Computed values

compound; symmetry; method; remark; shear sound speed (polycrystalline) [km/s]; Θ_D (elastic) [K]
Li2MgZrSe3S; Pm, #6; PET-MAD-S 1.6 (machine-learned potential); -; 2.723; 331.6
ZrTi3V6Ir2; R3m, #160; PET-MAD-S 1.6 (machine-learned potential); -; 2.611; 350.1
La2Pt2Si3Ge; Amm2, #38; PET-OMat-S (machine-learned potential); -; 2.514; 306.8
Au4GeO4; P42/n; r²SCAN; doubtful: two programs disagree under PBEsol; 1.021; 137.9
MoWPt4Ni3; Cm; MACE-MPA-0 (machine-learned potential); -; 2.572; 355.9
CsRbIn2O2; Cm, #8; LDA; -; 1.701; 194.4
V6IrRh3; Amm2, #38; MACE-MPA-0 (machine-learned potential); -; 2.518; 352.4
Ba2Pd2SeS3; Pm, #6; PET-OMat-S+D3(BJ) (machine-learned potential); -; 1.958; 220.3
Cs2PtIClBr2; Pm; PET-OMat-S (machine-learned potential); -; 1.048; 97.22
TaNbPd10Ag4; Cmmm, #65; MACE-MPA-0 (machine-learned potential); -; 2.230; 294.2
CoCuAu4Sn8; P-1, #2; SevenNet-0 (machine-learned potential); -; 1.130; 134.4
Mg2Zn2Te3Se; Pm, #6; PET-OMat-S+D3(BJ) (machine-learned potential); -; 1.861; 202.7
Zr2TiGa2; P4/mbm; GGA-PBEsol; -; 3.416; 427.2
Hg2AlIn7Sb8Te2; Pm, #6; PET-OMAD-S (machine-learned potential); -; 1.791; 183.7
HfZr5AlAs2; Amm2, #38; r²SCAN; -; 3.025; 367.9
Rh4NiPdZn6; I4/mmm; MACE-MPA-0 (machine-learned potential); -; 2.524; 351.6